Calculations on Li2Mg4Si2Te (space group No. 164) with HSE06+D3 yield a theoretical band-gap energy of 0.8 eV.

Calculations on ZnTi2MoO8 (space group No. 13) with r²SCANh yield a theoretical band-gap energy of 3.6 eV.

Calculations on digadolinium carbide (Gd2C) (space group No. 164) with r2SCAN yield a theoretical band-gap energy of 0.0 eV.

With revTPSS, we obtain for Nb12CdSb3 (space group Fm-3) a theoretical band-gap energy of 0.0 eV.

Calculations on NaCuMgTiO4 (space group No. 11) with r²SCAN+U yield a theoretical band-gap energy of 1.7 eV.

Calculations on Sr2OBr2 (space group No. 72) with HSE06 yield a theoretical band-gap energy of 4.8 eV.

Calculations on Tb5YN4 (space group No. 164) with r2SCAN (remark: 4f levels left out) yield a theoretical band-gap energy of 0.0 eV.

With HSE06, we obtain for KZnCrO4F (space group No. 15) a theoretical band-gap energy of 3.8 eV.